The (0001) face of WPb₂ [P6₂22, #180] (10.2 Å slab) was studied in optB86b-vdW, where its work function φ equals 4.34 eV.
Within HSEsol, Bi₄Sb₂Te₉ [P1̄, #2] is found to have a calculated largest energy gap near the Fermi level of 0.627 eV and a calculated highest occupied to lowest unoccupied eigenvalue gap of 0.627 eV.
Measurements on Au (Fm-3m) find a mean surface energy of 1.41 J/m² (near melting point). Within DFT (PBEsol), the (110) face of gold (17.3 Å slab) is found to have a surface energy γ of 1.23 J m⁻².
Within r2SCAN+D3(BJ), Ga3Te2Se [C2/m] is found to have a unit-cell edge length a of 17.57 Å, a b of 3.984 Å, a unit-cell edge length c of 10.27 Å, a density of 5.210 g/cm^3, a mean NN distance of 2.503 Å and a lattice parameter β (conventional cell) of 105.5 deg.
A sheet of HfPtSe₂Te₂ was studied in HSEsol (remark: doubtful: the cells may differ in a second way, such as a distortion that only some of them made, so their differences needn't come from the stated change), where its conduction band minimum below the vacuum level equals 4.36 eV.
Within PET-OMAD-S (machine-learned potential), a neutral interstitial hydrogen atom in zirconium carbosulfide MAX phase (32-atom supercell, referenced to the pure elements) is found to have a formation energy of 0.77 eV.
As substituting for Si in Sn2GeSi [P-4m2] (1 in 8) was studied in DFT (PBEsol), where its unit-cell edge length a equals 4.297 Å, its unit-cell edge length c equals 6.074 Å, its mean distance between the dopant and its 4 nearest neighbours equals 2.705 Å and its relative variation of the volume per atom equals 1.051 %.
A neutral Li vacancy (next to 1 Br and 3 Cl) in Li2ClBr [P3m1] (36-atom cell) was studied in DFT (PBEsol), where its average nearest-neighbor outward relaxation at the defect site equals 0.090 Å and its maximum displacement of a host atom from its unrelaxed position equals 0.168 Å.
lutetium tantalate [C2/m, #12] was studied in SevenNet-0 (machine-learned potential), where its E_f equals -3.30 eV per atom.
The (001) face of Pt₂GeSi [P2₁/c, #14] (7.3 Å slab) was studied in r2SCAN+rVV10 (remark: doubtful: it includes the strain energy of another functional's geometry), where its surface energy γ equals 1.62 J m⁻².
The (112̄0) face of HfTiN₂ [P6̄m2, #187] (9.1 Å slab) was studied in RPBE, where its average DOS within approximately ±0.2 eV of the Fermi level equals 0.591 states/eV per atom.
Within WC, HfZr₂TiS₄O₄ [C2, #5] (remark: doubtful) is found to have a m_e* of 0.54 m₀.
Within DFT (PBE), a neutral native silicon interstitial in SnSi₃Ge₄ [Amm2, #38] (32-atom supercell, referenced to the pure elements) is found to have a formation energy of 3.04 eV.
Within vdW-DF-cx, the (110) surface of Si3Ge2C3 [Fmm2] (4.7 Å film) (remark: doubtful: it includes the strain energy of another functional's geometry) is found to have a surface energy γ of 1.56 J m⁻².
A neutral Zn-on-Mg antisite in MgZnSi2O6 [R3] (40-atom cell, from the pure elements) was studied in optB88-vdW (remark: doubtful: it includes the strain energy of another functional's geometry), where its formation energy equals 3.28 eV.
Within HSE06@PBE, the (001) face of Na₃HF₂ [C2/m, #12] (12.7 Å slab) is found to have a calculated energy gap of 4.74 eV.
The (112̄0) face of TlGaPAs [P3m1, #156] (10.2 Å slab) was studied in DFT (PBE), where its E_vac − E_VBM equals 4.85 eV.
Within PBE+D3(BJ), a sheet of Sb₂SSeTe [Pm, #6] (layer count 3) is found to have a cleaving energy of 0.40 J m⁻².
Within PET-OMat-S (machine-learned potential), the (11-20) surface of W2GeSi [P-6m2] (9.4 Å film) is found to have a surface energy γ of 1.94 J m⁻².
A sheet of Bi4S3Te3 [Cm] (1 layer) was studied in PBE+D3(BJ) (remark: doubtful), where its E_vac − E_VBM equals 5.33 eV.
The (112̄0) face of PbHCl [P6₃/mmc, #194] (5.9 Å slab) was studied in DFT (PBE), where its conduction band minimum below the vacuum level equals 3.48 eV.
Neutral antisite aluminum on the vanadium sublattice in D022 vanadium trialuminide (36-atom simulation cell) was studied in DFT (PBE), where its average nearest-neighbor outward relaxation at the defect site equals 0.037 Å and its maximum displacement of a host atom from its unrelaxed position equals 0.065 Å.
Mo substituting for Zr in ZrTi2N3 [I4/mmm] (1 in 5) was studied in DFT (PBEsol), where its substitution energy E_sub equals 2.71 eV.
Within DFT (PBE), the (110) face of Li₂AgSn [F4̄3m, #216] (4.7 Å slab) is found to have a work function φ of 3.76 eV.